{"compound": "a Ga vacancy near the interface of Al2O3 on As-terminated In0.5Ga0.5As(001)", "system": "2.4 Å into the In0.5Ga0.5As from interface 2, the lower As-terminated (001) face of In0.5Ga0.5As against Al2O3, at a site bonded to 4 As", "method": "HSE", "remark": "one site in one model; one charge is only metastable; not converged with the cell's size; this method missed its lab check; includes rebonding", "position of the vertical -2 → -3 level above the top of the valence band of In₀.₅Ga₀.₅As [eV]": 1.32, "ionic relaxation energy in charge state -3 after a vertical transition from charge state -2 [eV]": 0.57, "position of the vertical -3 → -2 level above the top of the valence band of In₀.₅Ga₀.₅As [eV]": 0.10, "ionic relaxation energy in charge state -2 after a vertical transition from charge state -3 [eV]": 0.64, "configuration coordinate displacement ΔQ for the -2/-3 transition [amu^½ Å]": 17.0}